Compound & Space group & Case & Method & DMFT Seebeck coefficient at 600 K [μV/K] \\
\hline
Zn₃Fe & #166 & double counting: fixed, bands: r2scan, kelvin: 600 & r2SCAN+DMFT at 600 K with a fixed double counting, paramagnetic, with an assumed rate for phonons & -49 \\